Mn2PCl in Cm, no. 8 was studied in GGA-PBE, where its net moment equals 0.0 μB per atom.
Within PW91, ordered CrS0.5Se0.5 in P3m1, no. 156 is found to have a net moment of 2.0 μB per atom.
Fe2NiZn in P4/mmm was studied in GGA-PBEsol, where its net moment equals 1.3 μB per atom.
Within LDA, Cr3AlN in Pm-3m (on the lattice of Cr3GaN) is found to have a net moment of 0.0 μB per atom.
Hg2Ni2OF6 in Fd-3m, no. 227 was studied in r²SCAN, where its net moment equals 0.0 μB per atom.
Within mBJ, BaMnO3 in R3m, no. 160 (biaxially strained by +4.5% in the (0001) plane) is found to have a net moment of 0.2 μB per atom.
Within LDA, CdCl2-type CoCl2 (biaxially strained by -2.25% in the (0001) plane) is found to have a net moment of 1.0 μB per atom.
Within GGA-PBEsol, Mn3Co6Ga2Ge in P-3m1 is found to have a net moment of 1.1 μB per atom.
Within revPBE, Mn3InC in Pm-3m, no. 221 is found to have a net moment of 1.2 μB per atom.
Within LDA, CoPtNi2 in R-3m, no. 166 is found to have a net moment of 0.8 μB per atom.
Eu3PBi in P-6m2 (on the lattice of Ba3PBi) was studied in GGA-PBE, where its net moment equals 4.2 μB per atom.
GaVS2Se2 in P-4m2, no. 115 (biaxially strained by -3% in the (001) plane) was studied in LDA, where its net moment equals 0.2 μB per atom.
Within GGA-PBEsol, an isolated sheet of NdLaCl4 is found to have a net moment of 0.7 μB per atom.
MnCuHg2 in P4/mmm, no. 123 was studied in LDA, where its net moment equals 0.8 μB per atom.
Within LDA, rutile VO2 (biaxially strained by -2.4% in the (110) plane) is found to have a net moment of 0.3 μB per atom.
Within r²SCAN, La3Cr5PbO14 in P321, no. 150 is found to have a net moment of 0.7 μB per atom.